First-principles data

[DD-r2SCAN] beta-Si3N4, iridium in an interstitial position (Ir_{i}), most stable geometry for each charge state (remark: not checked against measurements): (+/0) defect level above the top of the valence band = 3.85 eV, dε(+1/0)/dP, referenced to the VBM = 7 meV/GPa, pressure coefficient of EC − ε(+1/0) = 7 meV/GPa
[r2SCAN] monoclinic ZrO2 (No. 14), defect pair of hydrogen in an interstitial position and fluorine in an interstitial position (H_{i}–F_{i}), most stable geometry for each charge state (remark: not checked against measurements): (+/0) defect level above the top of the valence band = 0.37 eV, dε(+1/0)/dP, referenced to the VBM = 28 meV/GPa, pressure coefficient of EC − ε(+1/0) = -28 meV/GPa
[G0W0@r2SCAN + r2SCAN relaxation energies] tetragonal perovskite BaTiO3, silicon atom occupying a barium lattice site (Si_{Ba}) (remark: the perfect host is probably unstable at 0 K; the host's gap is unsure; not converged with the cell's size; not checked against measurements): (+/0) defect level above the top of the valence band = 3.25 eV
[DD-RSH-CAM] 4H-SiC (No. 186), barium atom occupying a carbon lattice site (Ba_{C}), Wyckoff 2b site, 4-fold coordinated by Si, mean neighbour distance 1.88 Å (remark: an unsure finite-size correction; a charge may not be stable): (5+/4+) defect level above the top of the valence band = 0.64 eV, (5+/4+) defect level below the bottom of the conduction band = 2.69 eV
[r2SCAN with HSE06 band edges] sapphire (Al2O3), chlorine in an interstitial position (Cl_{i}) (remark: a lower state may be missing; the guest may have taken a host atom's site; an unsure finite-size correction; the host's gap may be too narrow; the carriers probably lie mostly on the host's atoms): (3+/+) defect level above the top of the valence band = 2.00 eV, (3+/+) defect level below the bottom of the conduction band = 6.11 eV
[HSE06] diamond (C), iridium at a substitutional site (Ir_{C}) (remark: spin-orbit coupling matters here, and is left out; less sure for a partly filled d or f shell; the host's gap may be too narrow): (+/0) defect level above the top of the valence band = 3.19 eV, donor ionization energy (+/0) = 2.11 eV, acceptor ionization energy (0/−) = 4.28 eV, (0/−) defect level below the bottom of the conduction band = 1.02 eV
[HSE06 + a hydrogenic model with r2SCAN's band mass] InAs, zinc atom occupying an indium lattice site (Zn_{In}) (remark: spin-orbit coupling matters here, and is left out; this method missed its lab check): acceptor ionization energy (0/−) = 0.02 eV, (0/−) defect level below the bottom of the conduction band = 0.40 eV; vs measured: InAs (F-43m): defect level above the valence band = 25 meV (for Zn, acceptor)
[HSE06] HfZrO4 (No. 65), nitrogen atom occupying an oxygen lattice site (N_{O}), Wyckoff site 4g with 1 Hf and 2 Zr neighbors at an average distance of 2.10 Å (remark: the host's gap may be too narrow; not checked against measurements): acceptor ionization energy (0/−) = 1.86 eV, (0/−) defect level below the bottom of the conduction band = 3.46 eV
[r2SCAN+rVV10 + SOC] an adatom of W on the Se face on free-standing monolayer WSSe (Janus 2H) (remark: the same atoms are lower as another defect; such values missed their lab check): (+/0) defect level above the top of the valence band = 0.07 eV, donor ionization energy (+/0) = 1.51 eV, CTL (+1/0) w.r.t. vacuum = -5.36 eV, acceptor ionization energy (0/−) = 1.78 eV, (0/−) defect level below the bottom of the conduction band = -0.20 eV, CTL (0/-1) w.r.t. vacuum = -3.64 eV
[DD-PBE0 on r2SCAN geometries] added Ni atom in a-SiO2, averaged over the lowest-energy site in each cell (remark: not checked against measurements; a learned potential made the glass): (2+/+) defect level above the top of the valence band = 4.55 eV, (+/−) defect level above the top of the valence band = 7.44 eV
[DD-RSH-CAM] AlAs, vanadium atom occupying an aluminum lattice site (remark: less sure for a partly filled d or f shell; this method missed its lab check): acceptor ionization energy (0/−) = 1.55 eV, (0/−) defect level below the bottom of the conduction band = 0.68 eV
[HSE06] beta-Ga2O3 (No. 12), gold in an interstitial position (Au_{i}) (remark: a lower state may be missing; spin-orbit coupling matters here, and is left out; less sure for a partly filled d or f shell; the host's gap may be too narrow; this method missed its lab check): (3+/+) defect level above the top of the valence band = 1.24 eV, (3+/+) defect level below the bottom of the conduction band = 2.99 eV
[HSE06] interstitial O in a-InGaZnO4 at a reduced density of 4.75 g/cm³, site with a peroxo bridge for q = 0, linking two Ga (1.90, 1.95 Å) on one O to Zn (2.07 Å) and In (2.33 Å) on the other (remark: a learned potential made the glass; not checked against measurements, and a related check on crystals missed; one site in one model): (0/2−) defect level above the top of the valence band = 1.65 eV
[HSE06] 2H-MoS2, titanium in an interstitial position (Ti_{i}) (remark: a lower state may be missing; a less sure level; less sure for a partly filled d or f shell; a charge may not be stable; this method missed its lab check): (3+/2+) defect level above the top of the valence band = 0.06 eV, (3+/2+) defect level below the bottom of the conduction band = 1.39 eV
[HSE06] zinc-blende GaP (F-43m), vacancy of P, in its lowest form at each charge (remark: not checked against measurements): (+/−) defect level above the top of the valence band = 1.17 eV, dε(+1/-1)/dP, referenced to the VBM = -46 meV/GPa, pressure coefficient of EC − ε(+1/-1) = 26 meV/GPa
[r2SCAN+rVV10 with HSE06 band edges] galena (PbS), tin atom occupying a lead lattice site (Sn_{Pb}) (remark: a charge may not be stable; spin-orbit coupling matters here, and is left out; this method missed its lab check): (2+/0) defect level above the top of the valence band = 0.10 eV, (2+/0) defect level below the bottom of the conduction band = 0.71 eV
[DD-RSH-CAM] In3AlAs4 (No. 215), tantalum atom occupying an aluminum lattice site (Ta_{Al}), chemically ordered alloy (remark: spin-orbit coupling matters here, and is left out; less sure for a partly filled d or f shell): (2+/+) defect level above the top of the valence band = 0.47 eV, (2+/+) defect level below the bottom of the conduction band = 0.68 eV, (+/0) defect level above the top of the valence band = 0.81 eV, donor ionization energy (+/0) = 0.35 eV
[r2SCAN+rVV10] 2H-MoSe2 (monolayer, free-standing), defect: CO_Se (remark: such values missed their lab check): (−/2−) defect level above the top of the valence band = 2.10 eV, (−/2−) defect level below the bottom of the conduction band = -0.53 eV, CTL (-1/-2) w.r.t. vacuum = -3.48 eV
[HSE06] zinc-blende SiGe, manganese atom occupying a silicon lattice site (Mn_{Si}), atomically ordered alloy, global-minimum geometry for each charge state q (remark: not checked against measurements): (−/2−) defect level above the top of the valence band = 0.68 eV, dε(-1/-2)/dP, referenced to the VBM = 9 meV/GPa, pressure coefficient of EC − ε(-1/-2) = -26 meV/GPa
[HSE06] rhombohedral YOF, boron atom occupying a fluorine lattice site (B_{F}) (remark: a charge may not be stable; the host's gap may be too narrow): (2+/+) defect level above the top of the valence band = 4.57 eV, (2+/+) defect level below the bottom of the conduction band = 2.06 eV, (+/0) defect level above the top of the valence band = 4.81 eV, donor ionization energy (+/0) = 1.82 eV
[r2SCAN with HSE06 band edges] sinoite (Si2ON2), chromium atom occupying a silicon lattice site (Cr_{Si}) (remark: less sure for a partly filled d or f shell; a charge may not be stable; the carriers may be the host's own; the host's gap may be too narrow; this method missed its lab check): (2+/+) defect level above the top of the valence band = 0.07 eV, (2+/+) defect level below the bottom of the conduction band = 6.55 eV
[r2SCAN+rVV10 + SOC] C_Te in free-standing monolayer 2H-MoTe2 (remark: such values missed their lab check): acceptor ionization energy (0/−) = 0.84 eV, (0/−) defect level below the bottom of the conduction band = 0.20 eV, CTL (0/-1) w.r.t. vacuum = -4.11 eV, (−/2−) defect level above the top of the valence band = 1.49 eV, (−/2−) defect level below the bottom of the conduction band = -0.46 eV, CTL (-1/-2) w.r.t. vacuum = -3.45 eV
[dielectric-dependent range-separated hybrid r2SCAN] titanium adatom on free-standing single-layer 1T-PtS2 (remark: depends on the cell's size; the same atoms are lower as another defect; such values missed their lab check): acceptor ionization energy (0/−) = 2.81 eV, (0/−) defect level below the bottom of the conduction band = 0.35 eV, CTL (0/-1) w.r.t. vacuum = -4.46 eV
[r2SCAN] Si, defect pair of hydrogen in an interstitial position and a monovacancy (H_{i}–V_{Si}), total magnetization (μB): 0 for q = +1, 1 for q = 0 (remark: this method missed its lab check): (+/0) defect level above the top of the valence band = 0.05 eV, donor ionization energy (+/0) = 0.72 eV